{"compound": "tantalum molybdenum oxide Ta₂Mo₂O₁₁", "space_group": "#166", "method": "G0W0 with spin-orbit coupling", "theoretical bandgap energy [eV]": 4.4}
{"compound": "K2W7N12", "space_group": "P-31m", "method": "r²SCAN", "magnetic moment per atom [Bohr magnetons per atom]": 0.0}
{"compound": "calcium nickel hafnium oxide Ca₄NiHf₃O₁₂", "space_group": "#2", "method": "r2SCAN+U", "compression modulus [GPa]": 172}
{"compound": "sodium lithium magnesium telluride NaLi₅MgTe₄", "space_group": "#59", "method": "r²SCAN", "vertical energy spacing from the valence band edge to the next band below [eV]": 0.02}
{"compound": "Cu17ZnP9", "space_group": "I-4m2", "method": "revTPSS", "density [g cm⁻³]": 6.58, "density of states at the Fermi level [per eV per atom]": 0.38}
{"compound": "scandium tungsten boride Sc₂W₅B₇", "space_group": "#63", "method": "r²SCAN", "mean atomic volume [Å^3/atom]": 11}
{"compound": "platinum gallium silicide Pt₃GaSi₅", "space_group": "#31", "system": "Al as a dilute alloying solute", "method": "r²SCAN", "heat of solution of aluminum on the silicon sublattice [eV]": -0.14, "enthalpy of solution of Al substituting for Si at the solubility limit [eV]": 0.97, "misfit volume of substitutional aluminum on the silicon sublattice [Å³]": 2.7}
{"compound": "lithium phosphide LiP₃", "space_group": "#151", "method": "r2SCAN+rVV10", "compression modulus [GPa]": 25}
{"compound": "mercury beryllium iodide HgBe₃I₆", "space_group": "#148", "method": "r2SCAN+rVV10", "compression modulus [GPa]": 11}
{"compound": "calcium thorium germanide CaTh₂Ge₂", "space_group": "#127", "system": "(211) slab", "method": "r²SCAN", "WF [eV]": 3.1}
{"compound": "Rb₂ZnSiO₄(100) surface", "space_group": "#82", "method": "r2SCAN+rVV10", "surface energy γ [J m⁻²]": 0.8}
{"compound": "MnFeNi4Rh2", "space_group": "P4/mmm", "method": "r²SCAN", "largest local moment [μ_B]": 3.56, "μ_0M [T]": 1.33, "Fermi-level spin polarization magnitude [%]": 26, "energy by which FM order is favored over the best competing order [meV per magnetic atom]": 26}